GGA-PBEsol gives layered MoLiO₂ [R3̄m] an average volume per atom of 9 A^3/atom.